Simulation summary

CuAu-type InGaP2 by WC -> compression modulus 72 GPa